Computed values

- periclase (MgO), complex formed by substitutional Ga on the Mg site and substitutional N on the O site, 0 charge state, point group C4v: RPBE at r2SCAN's lattice bond length N-Ga (at the defect) 1.921 Å